Calculated properties

| Crystal | Space group | Functional | Remark | Enthalpy of formation [eV atom⁻¹] | measured |
|---|---|---|---|---|---|
| hexagonal Cu2NiSe3 | P-6m2 | DFT (r2SCAN) | doubtful: it includes the strain energy of another functional's geometry | -0.13 | - |
| monoclinic ordered ZnSe0.75Te0.25 | Cm | DFT (PBE) | - | -0.66 | - |
| tetragonal SnS2 | I-42d | r2SCAN+D3(BJ) | - | -0.51 | SnS2 (berndtite, P-3m1): formation enthalpy -149.8 kJ/mol (298 K) |
| tetragonal BaAl2HfO6 | P4/mmm | DFT (r2SCAN) | - | -3.13 | - |
| rhombohedral ordered TaS0.5Se1.5 | R3m | DFT (LDA) | doubtful: it includes the strain energy of another functional's geometry | -0.93 | - |
| hexagonal MoN | P6_3mc | revPBE | - | -0.22 | MoN (phase not stated): formation enthalpy -70 kJ/mol |
| monoclinic BiSbSe3 | Cm | r2SCAN+D3(BJ) | doubtful: it includes the strain energy of another functional's geometry | -0.31 | - |
| orthorhombic Ga2AlN2Sb | Imm2 | DFT (PBEsol) | - | -0.27 | - |
| InGa3As4 | P-43m | DFT (PBE) | - | -0.31 | - |
| CsCl-type CaTl | Pm-3m | revPBE | - | -0.45 | formation enthalpy -163.2 kJ/mol |
| LiGaTe2 | R3m | DFT (r2SCAN) | - | -0.65 | - |
| orthorhombic GeTiO4 | Cmmm | SevenNet-l3i5 (machine-learned potential) | - | -2.32 | - |